With HSE06, we obtain for Bi₂MgSr in I4/mmm a computed band gap of 0.0 eV. Calculations on Zn₂Hg₂CdSe₅ in Imm2 with r2SCAN yield an energy of formation of -0.6 eV per atom. Calculations on the (100) face of MnCu₂SiS₄ in I4̄2m (13.2 Å film) with HSE06 yield an ionization potential of 6.9 eV. Calculations on a neutral N interstitial (Nᵢ) in Zr₅Hf₄Mg in P4/mmm (40-atom cell, from the pure elements) with MACE-MPA-0 (machine-learned potential) yield a defect formation energy of -3.8 eV.